Calculated properties

r2SCAN gives SnGeSi6O16 [C2] (remark: doubtful: it includes the strain energy of another functional's geometry) a mixing enthalpy with respect to C2 GeSi$_{3}$O$_{8}$ and C2 SnSi$_{3}$O$_{8}$ of 0.656 meV/atom.